HSE06 + SOC run on In0.1875Al0.8125N/GaN on In0.1875Al0.8125N(0001) finished: electron barrier from the first layer into the second layer = -0.315 eV, theoretical band gap Eg of the first layer = 3.67 eV, theoretical band gap Eg of the second layer = 3.22 eV
r2SCAN+rVV10 with HSE06 band edges run on tetragonal AlInP₂(100) [zincblende (110)]/cubic LaP(100) interface finished: hole barrier from the film into the substrate = -0.519 eV, electron barrier from the substrate into the film = 1.59 eV
r2SCAN+rVV10 run on Fd-3m TiW(110) [bcc (110)] on F-43m ZnTe(110) finished: minimum atom–atom distance between film and substrate = 2.57 Å, interfacial dipole = 0.875 eV
r2SCAN+rVV10 run on fcc Pt(110) on top of antifluorite Rh₂P(110) finished: ideal work of separation (W_sep) = 4.10 J m⁻², minimum atom–atom distance between film and substrate = 2.37 Å, ΔΦ (film relative to the substrate) = 0.595 eV
r2SCAN run on zircon (ZrSiO₄), (110) surface finished: surface energy = 1.4 J m⁻²
r2SCAN+rVV10 run on tetragonal CdZnTe₂(100) [zincblende (110)] on top of chalcopyrite AgInTe₂(110) finished: ideal work of separation (W_sep) = 0.783 J m⁻², minimum atom–atom distance between film and substrate = 2.62 Å, interfacial dipole = 0.0191 eV
HSE06 with r2SCAN's spin-orbit shift run on HfSeS/Mo₀.₇₅W₀.₂₅Te₂ heterobilayer finished: theoretical band gap Eg of the bottom layer = 1.33 eV, theoretical band gap Eg of the top layer = 1.41 eV
r2SCAN+rVV10 run on body-centered tetragonal In(001) on top of C15 YPt₂(111), coincidence cell 3 finished: ideal work of separation (W_sep) = 2.25 J m⁻², minimum atom–atom distance between film and substrate = 2.67 Å, ΔΦ (film relative to the substrate) = -0.883 eV
r2SCAN+rVV10 run on Pm-3m RbCaF3(100) on Fd-3m Si(100), fit 2 finished: minimum atom–atom distance between film and substrate = 1.76 Å, interfacial dipole = -2.28 eV
r2SCAN run on CaZn2 (space group Imma), (010) surface finished: surface energy = 1.0 J m⁻²
r2SCAN run on tetragonal Bi1 Ga2 La5 (space group I4/mcm, no. 140) finished: bulk elastic modulus = 42 GPa
r2SCAN+rVV10 run on cubic Ar(100) on top of tetragonal RbAlF₄(001) finished: ideal work of separation (W_sep) = 0.0632 J m⁻², minimum atom–atom distance between film and substrate = 3.88 Å, interfacial dipole = -0.0160 eV
r2SCAN+rVV10 with HSE06 band edges run on WTeS/Mo₀.₇₅W₀.₂₅Se₂ heterobilayer (remark: this method failed a lab check: barrier for holes) finished: hole barrier from the bottom layer into the top layer = 0.488 eV
HSE06 with r2SCAN's spin-orbit shift run on GaGeTe/MoSe₂ heterobilayer finished: theoretical band gap Eg of the bottom layer = 1.79 eV, theoretical band gap Eg of the top layer = 1.58 eV
r2SCAN+rVV10 with HSE06 band edges run on h-YInO₃(101̄0)/cubic ScNiSb(110) interface finished: hole barrier from the film into the substrate = -3.18 eV, electron barrier from the substrate into the film = 0.0292 eV
r2SCAN+rVV10 run on fcc Au(110) on top of sillenite Bi₁₂SiO₂₀(110) (remark: this method failed a lab check: work of separation) finished: ideal work of separation (W_sep) = 0.744 J m⁻²
r2SCAN+rVV10 run on Ta(110) coating on Sr-terminated SrHfO₃(101) (remark: this method failed a lab check: a work of adhesion's change between two substrates) finished: separation work = 1.42 J m⁻², effective work of adhesion min(W_sep, 2γ_metal) = 1.42 J m⁻², contact angle = 120 deg
r2SCAN with hybrid band edges run on Ba₀.₆Zr₀.₄O₁.₄/GaN interface (remark: a learned potential made the glass; this method failed a lab check: barrier for electrons) finished: electron tunneling barrier = 1.75 eV
r2SCAN+rVV10 with HSE06 band edges run on P6/mmm YB2(11-20) on P63mc CdSe(10-10) (remark: this method failed a lab check: a barrier's change between two metals on one substrate) finished: Schottky barrier height for electrons = 0.0157 eV, Schottky barrier height for holes = 1.44 eV
r2SCAN+rVV10 with HSE06 band edges run on cubic ZnS(110)/SiO₂(110) (I4̄2d) interface finished: hole barrier from the film into the substrate = 2.83 eV, electron barrier from the substrate into the film = -1.59 eV; vs experiment: the interface of SiO2 with ZnS: valence band offset 2.8 eV (ZnS's edge is the higher, (111) face)
r2SCAN+rVV10 with HSE06 band edges run on rhombohedral ScBO₃(101̄1)/orthorhombic Si₂N₂O(110) interface finished: hole barrier from the film into the substrate = -1.37 eV, electron barrier from the substrate into the film = -1.70 eV
r2SCAN+rVV10 with HSE06 band edges run on cubic Ge(110)/orthorhombic antiperovskite Sr₃SiO(001) interface, coincidence cell 2 finished: hole barrier from the film into the substrate = -0.0410 eV, electron barrier from the substrate into the film = -0.0533 eV
r2SCAN+rVV10 with HSE06 band edges run on hexagonal SrTa₄O₁₁(101̄2) with a hexagonal ScB₂(0001) overlayer (remark: this method failed a lab check: a barrier's change between two metals on one substrate) finished: Schottky barrier height for electrons = 0.389 eV, Schottky barrier height for holes = 4.52 eV
HSE06 with r2SCAN's spin-orbit shift run on MgBr₂/PtS₂ heterobilayer finished: theoretical band gap Eg of the bottom layer = 2.62 eV, theoretical band gap Eg of the top layer = 5.90 eV
r2SCAN+rVV10 run on P-43m Cu3NbSe4(110) on Fm-3m Li2S(110) finished: ideal work of separation (W_sep) = 0.783 J m⁻², minimum atom–atom distance between film and substrate = 2.19 Å, interfacial dipole = 0.427 eV
r2SCAN+rVV10 run on cubic Na₂S(111) on top of orthorhombic Sb₂S₃(100) finished: ideal work of separation (W_sep) = 0.272 J m⁻², minimum atom–atom distance between film and substrate = 2.74 Å, interfacial dipole = -1.33 eV
r2SCAN+rVV10 run on TiN(001) on NaCl(001) (rock salt structure) finished: interface spacing = 3.12 Å
r2SCAN+rVV10 run on Cu(111) coating on rutile-structured TiO₂(100) finished: interface spacing = 1.90 Å
r2SCAN+rVV10 with HSE06 band edges run on cubic Si(111) with a rhombohedral Sb(0001) overlayer (remark: this method failed a lab check: a barrier's change between two metals on one substrate) finished: Schottky barrier height for electrons = 0.632 eV, Schottky barrier height for holes = 0.484 eV; vs experiment: Sb on Si: Schottky barrier for electrons 0.3 eV (100 to 200 K, n-type, polycrystalline contact, (111) and (100) faces, C-V), Schottky barrier for holes 0.6 eV (single crystal, (111) face, p-type Si, Sb thickness in monolayer regime, synchrotron core-level spectroscopy)
r2SCAN+rVV10 run on MAX-phase Ti₂AlN(0001) on top of tetragonal HfO₂(001) (remark: this method failed a lab check: work of separation) finished: ideal work of separation (W_sep) = 3.26 J m⁻²
HSE06 with r2SCAN's spin-orbit shift run on MoTe₂/PtSSe heterobilayer finished: theoretical band gap Eg of the bottom layer = 2.11 eV, theoretical band gap Eg of the top layer = 1.37 eV
r2SCAN+rVV10 with HSE06 band edges run on trigonal SnS₂(0001)/tetragonal ZrO₂(101) interface finished: hole barrier from the film into the substrate = 0.419 eV, electron barrier from the substrate into the film = -2.99 eV